Computed values

Compound  System  Method  Result
first intermediate (INT1) of the OH⁻-induced Si-Si bond cleavage in Si(OH)3-SiH2F (silicon cluster model) in water  3 further explicit waters, etchant at 1 mol/L, associative path; at this point: adduct  ωB97M-V/SMD//B3LYP-D4  bond order (Wiberg) of the Si–Si linkage to the departing fragment 0.83; IAO atomic charge at the Si centre 1.52 e; partial charge on the leaving silicon from intrinsic atomic orbital analysis 0.74 e
first intermediate in the aqueous cleavage of the Si-Si bond of SiF2-Si on an edge of a ten-atom cage cut from silicon and capped with H, as on a (100) face (a cluster model of silicon) by OH⁻ with N(CH3)4⁺  3 further explicit waters, etchant at 1 mol/L, its parts already together, associative path; at this point: adduct  ωB97M-V/SMD//B3LYP-D4  bond order (Wiberg) of the Si–Si linkage to the departing fragment 0.88; IAO atomic charge at the Si centre 1.23 e; partial charge on the leaving silicon from intrinsic atomic orbital analysis -0.04 e; bond order (Wiberg) of the new Si–O linkage 0.70